Simulation summary

r2SCAN+rVV10 predicts that the reaction Si2H6(g) → Si2H5* + H* (dissociative adsorption) at the two atoms of one dimer (bare Si and bare Si) on clean Si(001)-2×1, strained by +1.5% in its plane (2.44 nm² cell) (remark: not checked against measurements) has an adsorption energy before reaction (negative if bound) of -0.63 eV and a reaction energy ΔE, separated reactants → product of -2.57 eV.